Hf2VS3Se3 (space group Cm), 2D form, 1L nanosheet by rVV10 => theoretical band gap 0.0 eV
(10-10) WRh5 surface (space group P-62m), slab thickness = 8.1 Å by r2SCAN+D3(BJ)-ATM+SOC => theoretical band gap 0.0 eV
(101) CaWO4 surface (space group I4_1/a), slab thickness = 4.7 Å by r2SCAN => theoretical band gap 5.4 eV
Sc3BC3, slab model of the (110) surface, approximately 12 Å thick, indexed in the ordered unit cell, with Mg on the outermost Sc sites by HSEsol+SOC => theoretical band gap 0.0 eV
MgLi2SiS4 (space group I-42m) by HSE06 => theoretical band gap 4.3 eV
(010) ordered Cd0.5Zn0.5O surface (space group Pna2_1), slab thickness = 6.9 Å by r2SCAN => theoretical band gap 1.2 eV
(100) AuSn surface (space group Pnma), slab thickness = 4.3 Å by HSE06 => theoretical band gap 0.0 eV; vs experiment: bulk AuSn (B8_1, P63/mmc): band gap = 0 eV (a metal, no gap)
Ag3CuAl2 (space group P4mm), (110) surface, 6.4 Å film by r2SCAN => theoretical band gap 0.0 eV
(10-11) Fe5Al2 surface (space group R-3m), slab thickness = 10.2 Å by LDA => theoretical band gap 0.0 eV
ZrNbSe3Te (space group Pm) by HSE06 => theoretical band gap 0.0 eV
In6Al3GaP10 (space group C2) by RS-DDH => theoretical band gap 1.9 eV
(10-11) Ni6Ga8Al surface (space group R-3), slab thickness = 11.1 Å by HSE06 => theoretical band gap 0.0 eV
(100) NaMg2InSe4 surface (space group I-42m), slab thickness = 6.2 Å by PBEsol+D3 => theoretical band gap 1.4 eV
SmCuSb2 (space group P4/nmm) by HSE06 => theoretical band gap 0.0 eV
(10-10) NaLiTa2S4 surface (space group P-3m1), slab thickness = 11.6 Å by r2SCAN+D3(BJ)-ATM => theoretical band gap 0.0 eV
(100) MgTl2SiTe4 surface (space group I-42m), slab thickness = 16.7 Å by HISS => theoretical band gap 1.4 eV